DFT results

Within ωB97M-V/SMD//B3LYP-D4, Si–H bond oxidation in Si(OH)3-H by aqueous peracetic acid (PAA) (stepwise oxidative pathway, 1 M etchant, 3 added explicit waters) (remark: this method missed its lab check; probably too high, as this functional overestimates saddles with a long O-O bond) is found to have an electronic energy of the third transition state relative to the separated reactants (H-O forms, Si-H breaks, O-O breaks and 2 H transfers) of 46.3 kJ/mol.
the acid hydrolysis of the Si–C bond in Si(OH)3-CH(SiH3)2 (a cluster model of SiC or SiCO) by H3O⁺ in aqueous solution (3 more waters included explicitly, 1 mol dm⁻³ etchant, proceeds dissociatively) was studied in ωB97M-V/SMD//B3LYP-D4 (remark: this method missed its lab check; no saddle was found, so a constrained structure stands in for it; probably too high, as the hydronium must stay beside the bond), where its TS3 electronic energy referenced to the free reactants (Si-O bond-forming step) equals 80.8 kJ mol⁻¹.
the aqueous cleavage of the Ti-N bond of Ti(NH2)3-NHTi(NH2)3 (a cluster model of a nitrogen-rich nitride of Ti) by HF with H3O⁺ (3 further explicit waters, etchant at 1 mol/L, its parts already together, a path on which the metal first binds the new group) was studied in ωB97M-V/SMD//B3LYP-D4 (remark: this method missed its lab check; the vibrations don't confirm a saddle; includes the metal's uptake of water; the metal may hold too few waters; forms with a further bridge, which can be much lower, were left out), where its ΔE(TS3, Ti–N cleavage) relative to isolated reactants equals -564.6 kJ mol⁻¹.
aqueous Ge-O scission with the HF/H3O⁺ pair as the etchant (Ge(OH)2F-OGe(OH)3 cluster for GeO2) (associative mechanism, 3 additional explicit waters, preformed etchant complex at 1 mol/L) was studied in ωB97M-V/SMD//B3LYP-D4 (remark: this method missed its lab check; no saddle was found, so a constrained structure stands in for it), where its ΔE(TS3, Ge–O cleavage) relative to isolated reactants equals -49.8 kJ mol⁻¹.